First-principles data

formula & symmetry & method & result \\
\hline
Bi2(SO4)3 & C2/c & DFT-r2SCAN & field gradient Vzz (Bi) 4.83 ×10²¹ V/m²; field gradient's asymmetry (Bi) 0.78; quadrupole coupling size (Bi) 49.2 MHz; highest NQR line (Bi) 7.79 MHz \\
Na2ReH9 & Pnma & DFT-r2SCAN & field gradient Vzz (Re) 2.35 ×10²¹ V/m²; field gradient's asymmetry (Re) 0.78; quadrupole coupling size (Re) 110 MHz; highest NQR line (Re) 30.2 MHz \\
SmMgGa & P-62m & DFT-r2SCAN & field gradient Vzz (Mg) -0.43 ×10²¹ V/m²; field gradient's asymmetry (Mg) 0.57; quadrupole coupling size (Mg) 2.05 MHz; highest NQR line (Mg) 0.584 MHz \\
LiGa(PO4)F & P-1 & DFT-r2SCAN & field gradient Vzz (F) 9.92 ×10²¹ V/m²; field gradient's asymmetry (F) 0.71 \\